HSE03 run on ZrTiPd2 (space group P4/mmm) finished: density of states within about 0.2 eV of the Fermi level = 0.660 states/eV per atom, mean Fermi velocity = 4.767 10⁵ m/s
r2SCANh run on AuAsSe4 (space group C2/c) finished: calculated band gap = 1.16 eV
PET-MAD-S 1.6 (machine-learned potential) run on Cu2Au3Ge (space group Cmmm) (remark: doubtful: it relaxed to a cell whose proportions differ from the given one's by over 8%) finished: energy of formation = 0.07 eV per atom
r2SCAN run on Pt3Cu2Al (space group Cmmm) finished: energy of formation = -0.57 eV per atom
LDA run on NbFeIr2 (space group P4/mmm) finished: volume = 13.6 Å³ per atom
SevenNet-l3i5 (machine-learned potential) run on CuSnSb2 (space group I-42d), -0.75% biaxial strain in the (001) plane finished: volume = 29.8 Å³ per atom
PET-MAD-S 1.6 (machine-learned potential) run on Ca2HgSn (space group Fm-3m) finished: volume = 28.1 Å³ per atom
SevenNet-0 (machine-learned potential) run on GeTiO3 (space group I4/m) (remark: doubtful: it relaxed to a cell whose proportions differ from the given one's by over 8%) finished: lowest optical phonon at the zone centre (negative if imaginary) = -37.21 cm⁻¹